DFT results

MACE-MPA-0+D3(BJ) (machine-learned potential) predicts that CdHg3S2Te2 (R3m) has a shear modulus (Hill average) of 11.41 GPa, a Young's modulus (Hill average) of 31.46 GPa, an elastic constant C11 of 64.27 GPa, an elastic constant C12 of 35.18 GPa, an elastic constant C13 of 29.90 GPa and an elastic constant C33 of 70.48 GPa.

LAK predicts that antimony-site tellurium (Te$_{Sb}$) in CsSnSb (P6$_3$mc) (1-in-8 replacement) (remark: doubtful: the moment doesn't fit the electron count, so bands are partly filled on this k-mesh) has a net spin moment of the cell of 0.666 μB and a largest spin moment on one atom of 0.082 μB.

BEEF-vdW gives V$_5$Pt$_4$Ni (101) (P4/mmm) (thickness t = 10.5 Å) (remark: doubtful: it includes the strain energy of another functional's geometry) a surface energy of 2.58 J/m2.

PET-OMat-S (machine-learned potential) gives CaRhBi (100) (Pnma) (thickness t = 3.6 Å) a surface energy of 0.61 J/m2.

HSEsol gives Zr4ZnC2Bi (P-6m2) a density of states within about 0.4 eV of the Fermi level of 0.442 states/eV per atom.

hybrid DFT (HSE06) predicts that Co$_2$NiCu$_3$ (11$\bar{2}$0) (P3m1) (thickness t = 6.2 Å) has a theoretical band gap of 0.00 eV.

PET-OMat-S (machine-learned potential) predicts that a neutral interstitial hydrogen atom (H$_{i}$) in Al$_3$As$_2$Sb (Pm) (48-atom simulation cell, with respect to the elemental phases) has a defect formation energy of 1.14 eV.

r2SCAN+D3(BJ) gives Mg$_4$SiGeO$_8$ (P3m1) a volume of 10.5 Å³/atom.